{"formula": "KTaO3", "sg": "Pm-3m", "observed": "density = 7.022 g/cm³ (cubic perovskite, calculated from crystal structure)", "xc": "r2SCAN meta-GGA", "density [g/cm3]": 7.01, "energy relative to competing phases [meV per atom]": -86, "E_coh per atom [eV/atom]": 6.39}
{"formula": "BaBe2(BO3)2", "sg": "C2/m", "xc": "r²SCAN, with faces that a learned potential relaxed and DFT didn't", "formation energy of a 5 nm nanoparticle from MLIP-relaxed slabs (no DFT relaxation) [eV/atom]": -2.869}